First-principles data

Y<sub>4</sub>Rh<sub>3</sub>Zn (space group No. 47), (0 0 1) face, YRh termination above YZn by DFT (r2SCAN) => work function φ 3.16 eV
CuV<sub>2</sub>S<sub>4</sub> (space group No. 227), (3 1 1) face, V termination above 3 S by DFT (r2SCAN) => work function φ 5.21 eV
MgB<sub>12</sub>C<sub>2</sub> (space group No. 74), (0 1 0) face, a half-occupied layer of Mg termination above BC by DFT (r2SCAN) => work function φ 4.10 eV
Ba2ScO4 (space group I4/mmm), (103) surface, ending in half a plane of O over Ba by DFT (r2SCAN) => work function φ 4.96 eV
MnSn (space group No. 191), (10-10) face, a half-occupied layer of MnSn termination above Sn by DFT (r2SCAN) => work function φ 4.23 eV
LaZn4 (space group Cmcm), (001) surface, ending in 2 Zn over LaZn2 by DFT (r2SCAN) => work function φ 4.12 eV
ScB<sub>4</sub> (space group No. 127), (1 1 1) face, a half-occupied layer of Sc termination above 2 B by DFT (r2SCAN) => work function φ 3.72 eV
C15 LuFe<sub>2</sub>, (1 1 1) face, Fe termination above Lu by DFT (r2SCAN) => work function φ 3.39 eV